Calculated properties

Q: What does r2SCAN+rVV10 with HSE06 band edges give for O on F's site in L-SbOF (Pnma) (in the growth that favours it most)?
A: The formation energy with Fermi level at valence band top (charge 0) is 1.61 eV and the formation energy with Fermi level at valence band top (charge -1) is 2.57 eV.